Calculated properties

r2SCAN+rVV10 run on Pca2_1 ZrO2 (001) slab in vacuum (6 cation layers), c-axis polar slab, 1×2 periodicity, 2 × (OH⁻ on the positive, H⁺ on the negative face), 1 La_Zr plus 1 H_i per 53 Å² cell, dopants in the top cation layer of the P+ surface (remark: this method missed its lab check; includes a rearrangement of a face with the dopants in the middle) finished: E_seg vs. slab center (negative favors segregation) = -1.628 eV per La
PBEsol on r2SCAN+rVV10 geometries run on free-standing HfO2 slab (parent phase: monoclinic P21/c, orientation: (-111), cation layers: 6), with 2 H2O taken up on each face, doped with 1 La for Hf and 1 interstitial H per 44 Å² cell, dopants in the outermost cation layer (remark: the same calculation in r2SCAN+rVV10 missed its lab check) finished: E_seg vs. slab center (negative favors segregation) = -1.544 eV per La
r2SCAN+rVV10 run on isolated slab of 6 cation layers cleaved from bulk rutile TiO2 (P42/mnm) along the (110) plane, 2x1 cell, bare film, La-doped at 2 Ti sites with 1 O vacancy, cell area 38 Å², dopants in the 2nd cation layer (remark: this method missed its lab check) finished: E_seg vs. slab center (negative favors segregation) = -0.159 eV per La